Computed values

CoCuGe2 (Pmn21), (100) surface, 8.7 Å film by DFT (r2SCAN) → vacuum work function 4.65 eV
TiGeO4 (Cmmm), (100) surface, 6.4 Å film by DFT-PBEsol → average nearest-neighbor distance ⟨dNN⟩ 1.827 angstrom, height difference between the highest and lowest nuclei in the film 5.904 angstrom, minimum atomic pair distance r_min 1.770 angstrom
SnSi4CGe4 (100) (Imm2), 5.7 Å film by DFT-PBE → vacuum work function 4.52 eV
TiBr3Cl (P2) by PBE+D3(BJ) → formation energy from the elements -1.46 eV/atom